Crystal & Symmetry & Method & Result \\
\hline
trigonal PbPaCl$_6$ & P-31c & HSE & calculated lowest direct bandgap 3.15 eV \\
rhombohedral TiTa(PO$_4$)$_3$ & R3c & r²SCAN & Ti 3d orbital occupancy per atom 1.9; occupied Ti 3d band center relative to the valence band maximum -3.89 eV; Ta 5d orbital occupancy per atom 2.3; occupied Ta 5d band center relative to the valence band maximum -4.80 eV; P 3p orbital occupancy per atom 1.0; occupied P 3p band center relative to the valence band maximum -5.26 eV \\
tetragonal LaMgNiSi$_2$ & I-4m2 & r²SCAN & spectral extent of optical hyperbolicity 0.00 eV; mean interband ε″ (800–2500 nm) 25 \\
rhombohedral Ge$_3$Ir$_2$Te$_3$ & R-3 & r²SCAN & calculated min. direct gap (incl. SOC) 0.85 eV \\